Simulation summary

formula, space group, functional, "n (E ∥ a, λ = 589 nm)", refractive index at 589 nm for light polarized along b, refractive index nc at 589 nm
GePS, Pnna, r2SCAN+rVV10 shifted to the HSE06 gap, 2.98, 3.09, 2.91